First-principles data

Within r2SCAN, Ba4SrIn6 (space group No. 187) is found to have a G-modulus of 12.8 GPa, an elastic modulus of 33.5 GPa, a Poisson's ratio ν of 0.31, a ρ of 5.55 g/cm3, an inverse volume compressibility of 28.5 GPa and an AU of 0.94.